At the level of a mean-field microkinetic model on RPBE//rev-vdW-DF2 (worse than guessing on published processes), thermal atomic layer deposition of nickel on Ni(111) from Ni(dmap)2 and O2, dosed in that order (doses: 10 Pa for 2 s then 100 Pa for 10 s, with 5 s purges, dmap: 1-dimethylamino-2-propoxide) (remark: this model missed its lab check; the growth of metal is probably false, as such processes give oxides; the model has no sink for the precursor's carbon, so any that stays limits growth; saturation is unsure, as dense layers rebuild the surface; no growth of Ni; that may be false, as this functional puts deposition too far uphill) shows a net Ni growth per cycle (300 °C) of 0.00 atoms/nm² and a net Ni growth per cycle (400 °C) of 0.00 atoms/nm².